With DFT-HSE06, we obtain for the (11-20) surface plane of Ti2V2CN3 (#166) (5.9 Å slab) a calculated band-gap energy of 0.00 eV.

With DFT (LDA), we obtain for the (100) surface plane of CaZn3Ge2 (#12) (21.5 Å slab) a calculated band-gap energy of 0.00 eV.

Calculations on the (110) surface plane of Zr2InAl (#123) (8.6 Å slab) with DFT-HSE06 yield a calculated band-gap energy of 0.00 eV.

Calculations on Nb2WMo4 (#42) with HISS yield a calculated band-gap energy of 0.00 eV.

With DFT-HSE06, we obtain for the (100) surface of Ta2RuPt (I4/mmm) (8.1 Å film) a calculated band-gap energy of 0.00 eV.

Calculations on the (100) surface of TiPt3 (I4/mmm) (9.7 Å film) with HISS yield a calculated band-gap energy of 0.00 eV.

Calculations on the (100) surface plane of InAl2NP2 (#44) (3.8 Å slab) with vdW-DF2 yield a calculated band-gap energy of 2.53 eV.

Calculations on a (100)-oriented film of CaMgBi (approximately 9 Å thick, indexed in the ordered unit cell, with La on the outermost Ca sites) with DFT-HSE06 yield a calculated band-gap energy of 0.00 eV.